Calculated properties

amorphous oxide of In and Ga in the atomic ratio 1:5, O atom (bonded to 3 Ga; 3.26 Å from the defect) at an O vacancy holding one H (charge +1; as H on metal; the missing O was bonded to 1 In and 2 Ga; nearest metals Ga at 2.0 Å, In at 2.1 Å, Ga at 3.0 Å, Ga at 3.1 Å and Ga at 3.6 Å) by r²SCAN (remark: not checked against measurements; a learned potential made the glass; without the cell's charged background, about 0.2 eV higher per unit of positive charge; with the core hole its sign may differ) => O 1s BE shift (initial state only) vs. mean O BE of the defect-free film 0.04 eV, initial-state oxygen 1s core-electron binding energy minus that of the same atom without the defect -0.01 eV